Calculated properties

crystal	system	method	remark	distance from the Be atom to its nearest neighbour, O (charge +1) [Å]	displacement of the Be atom from the lattice site (charge +1) [Å]
sinoite (Si2ON2)	beryllium on the silicon site	r2SCAN meta-GGA	this charge state isn't settled	1.55	0.03